DFT results

Formula & Space group & Case & Theory & Theoretical energy gap [eV] \\
\hline
CuZn$_7$Ge$_8$O$_{23}$F & Pm & without spin polarization & r2SCANh & 0.5 \\
Ga$_7$Se$_{10}$ & C2 & - & r2SCAN+rVV10 & 1.8 \\
PdIn$_{14}$Ge$_6$S$_{28}$ & P$\bar{1}$ & - & r2SCANh & 1.6 \\
Ca$_4$Ga$_6$O$_{12}$(O$_2$) & Fmm2 & - & HSE06 hybrid DFT & 4.2 \\